First-principles data

Q: What does DFT-LDA give for Cr₃MnTe₄ (#10)?
A: The electronic DOS in a window of about ±0.2 eV centered on the Fermi energy is 0.740 states/eV per atom, the spin polarization around the Fermi energy is 13.35 % and the highest spin magnetic moment among all atomic sites is 3.418 Bohr magnetons.

Q: What does DFT (PBEsol) give for A15 Nb₃Ga (remark: doubtful: the average over energy may be far from the value at the Fermi level itself, and can even change the other way)?
A: The electronic DOS in a window of about ±0.2 eV centered on the Fermi energy is 1.562 states/eV per atom.

Q: What does r2SCAN+D3(BJ) give for TiPtSe2Te2 (Pm) (remark: doubtful)?
A: The electronic DOS in a window of about ±0.2 eV centered on the Fermi energy is 0.144 states/eV per atom.

Task: estimate the AM05 result for TiTaVSi₆ (#3) (-3% (001) biaxial strain, out-of-plane dimension fixed).
Answer: electronic DOS in a window of about ±0.2 eV centered on the Fermi energy 0.263 states/eV per atom, E_strained − E_unstrained 41.20 meV per atom and mean in-plane stress σ∥ (positive = tensile) -17.43 GPa

Q: What does DFT (PBE) give for Ru2PtNiAl4 (R-3m)?
A: The electronic DOS in a window of about ±0.2 eV centered on the Fermi energy is 0.394 states/eV per atom.

Task: estimate the DFT (PBE) result for BaSrRuO₄ (#107) (+2% (001) biaxial strain, out-of-plane dimension fixed).
Answer: electronic DOS in a window of about ±0.2 eV centered on the Fermi energy 0.680 states/eV per atom, E_strained − E_unstrained 11.10 meV per atom and mean in-plane stress σ∥ (positive = tensile) 5.479 GPa

Task: estimate the optB86b-vdW result for TaPtTe4 (P2/m).
Answer: electronic DOS in a window of about ±0.2 eV centered on the Fermi energy 0.620 states/eV per atom

Q: What does DFT (PBEsol) give for ordered NiGe₀.₅Si₀.₅ (#26) (under +6.75% shear between [010] and [001])?
A: The electronic DOS in a window of about ±0.2 eV centered on the Fermi energy is 0.312 states/eV per atom.

Task: estimate the AM05 result for SrAg₂ZrSn₂ (#160).
Answer: electronic DOS in a window of about ±0.2 eV centered on the Fermi energy 0.194 states/eV per atom

Measurements on FePd (P4/mmm) find an ordered moment of 2.9 μB (for Fe, neutron diffraction).
Task: estimate the SCAN result for FePd (#194).
Answer: electronic DOS in a window of about ±0.2 eV centered on the Fermi energy 0.840 states/eV per atom, average Fermi velocity 3.532 10⁵ m/s, spin polarization around the Fermi energy -68.46 % and highest spin magnetic moment among all atomic sites 3.098 Bohr magnetons

Task: estimate the DFT (PBEsol) result for FePdSi₄ (#166) (biaxially strained by -2.25% in the (0001) plane).
Answer: electronic DOS in a window of about ±0.2 eV centered on the Fermi energy 0.328 states/eV per atom, E_strained − E_unstrained 10.62 meV per atom and mean in-plane stress σ∥ (positive = tensile) -6.199 GPa

Q: What does PW91 give for ordered Ta₀.₅Nb₀.₅Co₃ (#187)?
A: The electronic DOS in a window of about ±0.2 eV centered on the Fermi energy is 0.975 states/eV per atom.

Task: estimate the DFT (PBEsol) result for HfWN2 (P-6m2) (+2.4% biaxial strain in the (0001) plane, other dimensions held).
Answer: electronic DOS in a window of about ±0.2 eV centered on the Fermi energy 0.343 states/eV per atom and average Fermi velocity 2.686 10⁵ m/s

Q: What does DFT-LDA give for HfAl (#187)?
A: The electronic DOS in a window of about ±0.2 eV centered on the Fermi energy is 1.105 states/eV per atom and the average Fermi velocity is 3.726 10⁵ m/s.

Task: estimate the r2SCAN+D4 result for Se (Pmma) (-3% biaxial strain in the (001) plane).
Answer: electronic DOS in a window of about ±0.2 eV centered on the Fermi energy 0.380 states/eV per atom and average Fermi velocity 10.83 10⁵ m/s

Task: estimate the DFT-LDA result for Y₄PSe₃ (#221) (remark: doubtful).
Answer: electronic DOS in a window of about ±0.2 eV centered on the Fermi energy 0.454 states/eV per atom